When a two-dimensional structure of PtInF6 (space group C2/m, #12) (2 monolayers) is calculated with r2SCAN+rVV10, the electron work function is 6.40 eV.
When Al-site Pt in 2H delafossite AgAlO2 (x_Pt = 12.5%) is calculated with PBEsol (remark: doubtful), the net spin magnetic moment per cell is 0.184 μB and the largest local spin magnetic moment μ_spin is 0.081 μB.
When Al-site Tl (site 1 of 2) in ordered RhIn0.2Al0.8 (space group P4/mmm, #123) (substituted fraction x = 1/16) is calculated with PET-OMat-S (machine-learned potential), the energy of substitution is 3.50 eV.
We ran LDA on neutral antisite S on the Te sublattice (site 2 of 3) in ordered SnS1.25Te0.75 (space group Pm, #6) (24-atom simulation cell, with respect to the elemental phases) (remark: doubtful: it includes the strain energy of another functional's geometry) and found that its ΔE_f is -0.59 eV.
When the (100) TbRh2B2C surface (space group I4/mmm, #139) (slab thickness = 3.8 Å) is calculated with HSE06, the N(E) within ~0.2 eV of E_F is 0.270 states/eV per atom, the spin polarization near E_F is 0.43 % and the largest local spin magnetic moment μ_spin is 5.962 μB.
We ran r2SCAN on the (100) In3Ga2PSb4 surface (space group Imm2, #44) (slab thickness = 4.4 Å) and found that its ionization potential (IP) is 4.89 eV.
We ran r2SCAN on the (100) RuCoNiAl surface (space group I-4m2, #119) (slab thickness = 7.2 Å) and found that its magnetization M is 0.86 μ_B/atom.
We ran HSE06 on Al-site Ge in Au2Zn2Al (space group P2/c, #13) (substituted fraction x = 1/6) and found that its energy of substitution is 1.03 eV.
When Ni-site Fe (site 3 of 3) in Ba6Ni5O15 (space group R32, #155) (substituted fraction x = 1/5) is calculated with PBEsol+SOC, the net spin magnetic moment per cell is 3.994 μB, the largest local spin magnetic moment μ_spin is 1.659 μB and the largest single-atom μ_orb (magnitude) is 0.260 μB.
When Ir-site Fe in L12 TiIr3 (substituted fraction x = 1/24) is calculated with r2SCAN, the N(E) within ~0.4 eV of E_F is 0.677 states/eV per atom, the spin polarization near E_F is -0.95 %, the net spin magnetic moment per cell is 2.651 μB and the largest local spin magnetic moment μ_spin is 2.981 μB.
When As substituting for S (site 2 of 8) in ZrTi2SnS8 (space group P3m1) (1 in 24) is calculated with HSE06+D3(BJ) (remark: doubtful), the calculated largest spacing between adjacent energy levels near the Fermi level is 0.443 eV.
We ran HSE06 on the (110) MgYNiCu surface (space group F-43m, #216) (slab thickness = 9.2 Å) (remark: doubtful: it includes the strain energy of another functional's geometry) and found that its specific surface energy is 1.00 J/m².
We ran AM05 on Rb2TeBr4I2 (space group I4/m) (remark: doubtful: it includes the strain energy of another functional's geometry) and found that its formation energy per atom is -1.02 eV atom⁻¹.
When CaRuRhC2 (space group I-4m2, #119) is calculated with PBEsol (remark: without LO-TO splitting), the top zone-centre optical mode is 570 cm⁻¹.
We ran PET-OMat-S (machine-learned potential) on MgZr5Zn4 (space group P4/mmm) (remark: without LO-TO splitting) and found that its top zone-centre optical mode is 259 cm⁻¹.
We ran rVV10 on a neutral H interstitial in CaGe3S4 (space group Pm, #6) (32-atom supercell) and found that its greatest distance moved by any host atom is 0.844 angstrom.
When the (001) Rh2ZnIn5 surface (space group P42/m, #84) (slab thickness = 10.7 Å) is calculated with r2SCAN, the electron work function is 4.36 eV.
When the (11-20) MgSn4Te5 surface (space group R-3m, #166) (slab thickness = 6.6 Å) is calculated with HSE03, the CBM depth below vacuum is 4.47 eV.
We ran HISS+SOC on the (100) antiperovskite Sr3GeO surface (space group Pnma, #62) (slab thickness = 10.6 Å) and found that its CBM depth below vacuum is 1.62 eV.
We ran SevenNet-0 (machine-learned potential) on the (101) surface of Ti4NbGa3 (space group I4/mcm) (9.0 Å film) and found that its specific surface energy is 1.67 J/m².
When the (10-10) Y3PTe2 surface (space group P-3m1, #164) (slab thickness = 14.3 Å) is calculated with r2SCAN, the mean nearest-neighbour distance is 2.886 angstrom, the film thickness (nucleus to nucleus) is 13.59 angstrom and the minimum interatomic distance is 2.721 angstrom.
When Cu-site Bi in CuZnO2 (space group P3m1, #156) (x_Bi = 25%) is calculated with r2SCAN, the N(E) within ~0.4 eV of E_F is 0.508 states/eV per atom.
We ran r2SCAN on the (110) RhNiCu4 surface (space group P4/mmm, #123) (slab thickness = 3.6 Å) and found that its calculated band gap is 0.00 eV.
We ran HISS on the (11-20) surface of Mn2ZnC (space group R-3m) (7.0 Å film) (remark: doubtful: it includes the strain energy of another functional's geometry) and found that its specific surface energy is 1.75 J/m².